trigonal Al2Cu (P-3m1), Co incorporated on the Cu sublattice, substitution level 1/9 / r²SCAN (remark: doubtful) / electronic density of states near the Fermi level (within about 0.4 eV): 0.283 states/eV per atom
cubic zirconium(IV) carbide / GGA-PBE / electronic density of states near the Fermi level (within about 0.4 eV): 0.160 states/eV per atom
MoSiAs (P4/nmm), Sb substituting for Si, 1 in 8 / GGA-PBE / electronic density of states near the Fermi level (within about 0.4 eV): 0.549 states/eV per atom
trigonal GaBSb2 (P3m1), neutral Ga vacancy (site 2 of 2), simulation box of 32 atoms / GGA-PBEsol / electronic density of states near the Fermi level (within about 0.4 eV): 0.160 states/eV per atom
hexagonal TaMoTe4 (P-6m2), neutral Ta antisite on the Mo site, simulation box of 24 atoms / rev-vdW-DF2 (remark: doubtful) / electronic density of states near the Fermi level (within about 0.4 eV): 0.596 states/eV per atom
hexagonal MoVS4 (P-6m2), Bi incorporated on the vanadium sublattice, substitution level 1/4 / WC / electronic density of states near the Fermi level (within about 0.4 eV): 0.354 states/eV per atom / net spin magnetisation per cell: 0.006 Bohr magnetons / largest atomic spin magnetic moment: 0.001 Bohr magnetons
orthorhombic VMoB4 (Pmmm) / r²SCAN / electronic density of states near the Fermi level (within about 0.4 eV): 0.410 states/eV per atom
orthorhombic Ta2W3Mo2 (Fmm2), Nb incorporated on the W sublattice (next to 4 Mo and 4 W), 16.7% Nb-doped / GGA-PBE / electronic density of states near the Fermi level (within about 0.4 eV): 0.560 states/eV per atom
cubic TaIn3 (Fm-3m) / GGA-PBE / electronic density of states near the Fermi level (within about 0.4 eV): 1.214 states/eV per atom / maximum zone-centre phonon frequency ω_max of the modelled cell: 109.2 cm^-1 / Drude ħω_p (rms average over x, y and z): 4.833 eV / ρ_0λ averaged over transport directions: 7.894 10⁻¹⁶ Ω m²
Pt3S2Se4 (P-3m1), neutral H interstitial, 36-atom cell / GGA-PBE / electronic density of states near the Fermi level (within about 0.4 eV): 0.238 states/eV per atom
tetragonal LiMnAs (P4/nmm), Sn incorporated on the As sublattice, 25% Sn-doped / revPBE (remark: not the ground state) / electronic density of states near the Fermi level (within about 0.4 eV): 0.509 states/eV per atom / spin polarization near E_F: -16.06 % / net spin magnetisation per cell: 8.83 Bohr magnetons / largest atomic spin magnetic moment: 2.195 Bohr magnetons
orthorhombic TiGeSi (Fdd2), Zr incorporated on the Ti sublattice, 8.33% Zr-doped / r²SCAN / electronic density of states near the Fermi level (within about 0.4 eV): 0.338 states/eV per atom
orthorhombic Sn2S3Te (Ima2), Bi incorporated on the Sn sublattice (next to 4 S and 2 Te), 12.5% Bi-doped / GGA-PBEsol / electronic density of states near the Fermi level (within about 0.4 eV): 0.229 states/eV per atom
HfZrNb2O8 (I-42m), neutral Hf interstitial, 24-atom cell / GGA-PBE / electronic density of states near the Fermi level (within about 0.4 eV): 0.237 states/eV per atom
Ga3Al3N3As2P (P31m), Si substituting for Ga (3-fold site), 1 in 9 / r2SCAN+D4 / electronic density of states near the Fermi level (within about 0.4 eV): 0.106 states/eV per atom
zirconium sulfocarbide MAX phase / revPBE / electronic density of states near the Fermi level (within about 0.4 eV): 0.212 states/eV per atom
orthorhombic PtSi (Pnma) / LAK / electronic density of states near the Fermi level (within about 0.4 eV): 0.245 states/eV per atom
beta-NiMn, neutral Ni antisite on the Mn site, simulation box of 32 atoms / GGA-PBE / electronic density of states near the Fermi level (within about 0.4 eV): 0.742 states/eV per atom / spin polarization near E_F: -40.20 % / net spin magnetisation per cell: 66.51 Bohr magnetons / largest atomic spin magnetic moment: 3.535 Bohr magnetons
rhombohedral Sn2GeSi (R3m), Sb incorporated on the Ge sublattice, 25% Sb-doped / GGA-PBEsol / electronic density of states near the Fermi level (within about 0.4 eV): 0.261 states/eV per atom
orthorhombic dicobalt germanide (Pnma) / MS2 / electronic density of states near the Fermi level (within about 0.4 eV): 0.609 states/eV per atom / spin polarization near E_F: -13.81 % / largest atomic spin magnetic moment: 1.075 Bohr magnetons
monoclinic Si2CGe (Cm), As incorporated on the Ge sublattice (site 1 of 2), 12.5% As-doped / GGA-PBEsol / electronic density of states near the Fermi level (within about 0.4 eV): 0.151 states/eV per atom
rhombohedral Sn4As3 (R-3m), Si incorporated on the As sublattice (site 1 of 2), substitution level 1/12 / GGA-PBEsol (remark: doubtful) / electronic density of states near the Fermi level (within about 0.4 eV): 0.366 states/eV per atom
orthorhombic TaNbRu5Co (Immm), Mn incorporated on the Nb sublattice, substitution level 1/4 / GGA-PBE / electronic density of states near the Fermi level (within about 0.4 eV): 1.121 states/eV per atom / net spin magnetisation per cell: 0.271 Bohr magnetons / largest atomic spin magnetic moment: 1.626 Bohr magnetons
tetragonal InBSb2 (P-4m2), Sn incorporated on the In sublattice, substitution level 1/8 / r²SCAN / electronic density of states near the Fermi level (within about 0.4 eV): 0.164 states/eV per atom
rhombohedral SnGe3 (R3m), +0.5% in-plane biaxial strain, (0001)-oriented (pseudocubic {111}) / LDA / electronic density of states near the Fermi level (within about 0.4 eV): 0.089 states/eV per atom
γ-CuTi-type ZrAg, Au incorporated on the Ag sublattice, substitution level 1/16 / GGA-PBEsol / electronic density of states near the Fermi level (within about 0.4 eV): 0.546 states/eV per atom
trigonal Si6CGe5 (P3m1), Al incorporated on the Si sublattice (site 6 of 6), substitution level 1/18 / GGA-PBEsol / electronic density of states near the Fermi level (within about 0.4 eV): 0.120 states/eV per atom
tetragonal LaCuGa3 (I4mm), Co incorporated on the Cu sublattice, substitution level 1/5 / r2SCAN+rVV10 / electronic density of states near the Fermi level (within about 0.4 eV): 0.348 states/eV per atom
orthorhombic Mn2InB2 (Cmmm) / GGA-PBE / electronic density of states near the Fermi level (within about 0.4 eV): 0.748 states/eV per atom
tetragonal RuNiAl2 (P4/mmm) / GGA-PBE / electronic density of states near the Fermi level (within about 0.4 eV): 0.375 states/eV per atom
Na2H (P-3m1), neutral H vacancy, 27-atom cell / LDA / electronic density of states near the Fermi level (within about 0.4 eV): 0.200 states/eV per atom
orthorhombic NbMoW2Se8 (Pmm2) / GFN1-xTB (tight binding) / electronic density of states near the Fermi level (within about 0.4 eV): 0.300 states/eV per atom / arithmetic mean of the Voigt and Reuss shear moduli: 29.72 GPa / Hill-averaged Young's modulus: 74.87 GPa / maximum zone-centre phonon frequency ω_max of the modelled cell: 299.9 cm^-1 / mixing enthalpy with respect to Pmm2 NbMo3Se8 and Pmm2 NbW3Se8: 2.583 meV atom⁻¹ / ν_H: 0.260